Crystal  System  Functional  Remark  Result
amorphous indium gallium zinc oxide with an atomic ratio of In:Ga:Zn = 1:1:4  In atom (bonded to 5 O; 2.91 Å from the defect) at interstitial H (charge -1; as H on metal; nearest metals Zn at 1.7 Å, In at 1.9 Å, Zn at 2.5 Å, In at 2.9 Å and Zn at 3.2 Å)  r²SCAN  such values missed their lab check, which had only other elements; a learned potential made the glass; usually not the lowest form at this charge  C_Q (e²qQ/h) of ¹¹⁵In 101 MHz; EFG asymmetry parameter η 0.85
amorphous indium gallium zinc oxide with an atomic ratio of In:Ga:Zn = 3:1:1  In atom (bonded to 6 O; 3.78 Å from the defect) at interstitial H (charge -1; as a hydroxyl; nearest metals Ga at 2.5 Å, In at 2.7 Å, In at 3.0 Å, In at 3.0 Å and In at 3.3 Å)  LAK on r2SCAN geometries  such values missed their lab check, which had only other elements; a learned potential made the glass; it may ionize in a larger cell; metals trap two of the electrons, and in HSE06 such forms are almost never as stable as charge +1; includes a lasting rearrangement of the glass; the sign means little, as η is near 1  C_Q (e²qQ/h) of ¹¹⁵In 210 MHz
reduced-density amorphous InGaZnO4 (ρ = 5.53 g cm⁻³)  In atom (neighbours O at 2.06, 2.10, 2.10, 2.14, 2.20 and 2.56 Å; nearest metal Ga at 3.10 Å; 2.64 Å from the defect) at interstitial H (charge +1; as a hydroxyl; nearest metals In at 2.6 Å, In at 2.6 Å, Ga at 2.8 Å, Zn at 3.1 Å and In at 3.1 Å)  LAK on r2SCAN geometries  such values missed their lab check, which had only other elements; a learned potential made the glass; includes a lasting rearrangement of the glass  C_Q (e²qQ/h) of ¹¹⁵In 273 MHz; EFG asymmetry parameter η 0.12
amorphous indium gallium zinc oxide with an atomic ratio of In:Ga:Zn = 2:2:1  In atom (bonded to 6 O at 2.10 to 2.55 Å), pristine structure from quench run 7  HSE06 on r2SCAN geometries  such values missed their lab check, which had only other elements; a learned potential made the glass; the sign means little, as η is near 1  C_Q (e²qQ/h) of ¹¹⁵In -157 MHz
amorphous In-Ga-Zn oxide (In:Ga:Zn = 3:1:2)  In atom (bonded to 5 O; 2.76 Å from the defect) at an O vacancy holding one H (charge -1; as H on metal; the missing O was bonded to 3 In and 1 Zn; nearest metals Zn at 1.7 Å, In at 2.1 Å, In at 2.4 Å, In at 2.5 Å and In at 3.5 Å)  LAK on r2SCAN geometries  such values missed their lab check, which had only other elements; a learned potential made the glass; it may ionize in a larger cell; metals trap two of the electrons, and in HSE06 such forms are almost never as stable as charge +1  C_Q (e²qQ/h) of ¹¹⁵In -234 MHz
amorphous InGaO_x (In/Ga = 3/1)  In atom (bonded to 5 O at 2.09 to 2.27 Å), pristine structure from quench run 1  LAK on r2SCAN geometries  such values missed their lab check, which had only other elements; a learned potential made the glass  C_Q (e²qQ/h) of ¹¹⁵In -177 MHz
amorphous In2O3  In atom (bonded to 5 O and 1 H; to 5 O without the defect; 2.25 Å from the defect) at an O vacancy holding one H (charge +1; as H on metal; the missing O was bonded to 4 In; nearest metals In at 1.8 Å, In at 2.6 Å, In at 2.6 Å, In at 3.6 Å and In at 3.6 Å)  r²SCAN  such values missed their lab check, which had only other elements; a learned potential made the glass; includes a lasting rearrangement of the glass  C_Q (e²qQ/h) of ¹¹⁵In -329 MHz; EFG asymmetry parameter η 0.25
amorphous indium gallium zinc oxide with an atomic ratio of In:Ga:Zn = 3:2:1  In atom (bonded to 4 O; to 5 O without the defect; 3.11 Å from the defect) at an O vacancy holding one H (charge +1; as H on metal; the missing O was bonded to 2 In, 1 Ga and 1 Zn; nearest metals Ga at 1.9 Å, Zn at 2.5 Å, In at 2.7 Å, In at 3.1 Å and In at 3.6 Å)  r²SCAN  such values missed their lab check, which had only other elements; a learned potential made the glass; the sign means little, as η is near 1  C_Q (e²qQ/h) of ¹¹⁵In 200 MHz; EFG asymmetry parameter η 0.93
amorphous indium gallium zinc oxide with an atomic ratio of In:Ga:Zn = 10:1:1  In atom (bonded to 6 O at 2.10 to 2.27 Å), pristine structure from quench run 4  r2SCAN with semicore states  such values missed their lab check, which had only other elements; a learned potential made the glass  C_Q (e²qQ/h) of ¹¹⁵In 151 MHz
amorphous indium gallium zinc oxide with an atomic ratio of In:Ga:Zn = 2:1:2  In atom (bonded to 5 O and 1 H; to 5 O without the defect; 2.11 Å from the defect) at an O vacancy holding one H (charge -1; as H on metal; the missing O was bonded to 3 In and 1 Ga; nearest metals Ga at 1.6 Å, In at 2.2 Å, In at 2.4 Å, In at 2.5 Å and Ga at 3.4 Å)  HSE06 on r2SCAN geometries  such values missed their lab check, which had only other elements; a learned potential made the glass; it may ionize in a larger cell; metals trap two of the electrons, and in HSE06 such forms are almost never as stable as charge +1; includes a lasting rearrangement of the glass  C_Q (e²qQ/h) of ¹¹⁵In -247 MHz
amorphous indium gallium zinc oxide with an atomic ratio of In:Ga:Zn = 4:1:1  In atom (neighbours O at 2.13, 2.13, 2.14 and 2.14 Å; H at 1.83 Å; nearest metal Zn at 3.16 Å; 1.83 Å from the defect) at interstitial H (charge -1; as H on metal; nearest metals In at 1.8 Å, Zn at 2.1 Å, In at 2.6 Å, Zn at 2.8 Å and In at 3.0 Å)  HSE06 on r2SCAN geometries  such values missed their lab check, which had only other elements; a learned potential made the glass; usually not the lowest form at this charge  C_Q (e²qQ/h) of ¹¹⁵In -224 MHz; EFG asymmetry parameter η 0.81
amorphous In-Ga-Zn oxide (In:Ga:Zn = 1:2:1)  In atom (bonded to 6 O at 2.07 to 2.47 Å), defect-free, quenched sample 3  LAK on r2SCAN geometries  such values missed their lab check, which had only other elements; a learned potential made the glass; the sign means little, as η is near 1  C_Q (e²qQ/h) of ¹¹⁵In 229 MHz